Simulation summary

* Ta-W compound Ta₃W [P4/mmm]: PET-OMAD-S (machine-learned potential) elastic stiffness constant C44 35.28 GPa, Hill-averaged Poisson ratio 0.429, longitudinal wave velocity of the polycrystalline aggregate 3.670 km s⁻¹, polycrystalline transverse sound velocity 1.292 km s⁻¹, θD from the mean sound velocity 169.8 K
* Ge7Si3 [R3m]: HISS computed lowest direct bandgap 1.572 eV
* Rh-Al-In compound RhAl₂In [I4̄m2]: DFT (PBEsol) density of electronic states g(E) within roughly 0.2 eV on either side of the Fermi level 0.579 states/eV per atom, mean carrier speed at the Fermi energy 4.058 10⁵ m/s, direction-averaged ωp 4.854 eV, bare in-plane plasma frequency ωp,ab 5.144 eV, Drude ħω_p (c-axis component) 4.216 eV, (ρλ)_avg over directions 11.76 10⁻¹⁶ Ω m²
* scandium monogermanide [Cmcm], (001) biaxial strain, ε = +1.6%: HSE06 hybrid DFT computed band-gap energy 0.0 eV
* In6Si5 [R-3c]: DFT (PBEsol) mean atomic volume 23 A^3/atom
* H3S2 [P1]: HSE06+D3 (remark: without LO-TO splitting) highest phonon wavenumber at q = 0 (without LO–TO splitting) 2724 1/cm
* TaNb3Mo2C3 [P3m1]: DFT (PBEsol) density of electronic states g(E) within roughly 0.2 eV on either side of the Fermi level 0.403 states/eV per atom, G_Hill 135.1 GPa, Young's modulus (Voigt–Reuss–Hill average) 344.5 GPa, elastic stiffness constant C11 472.7 GPa, elastic stiffness constant C12 142.9 GPa, elastic stiffness constant C13 150.2 GPa
* magnesium zinc telluride MgZn₃Te₄ [P4̄3m]: DFT (PBEsol) mean atomic volume 29 A^3/atom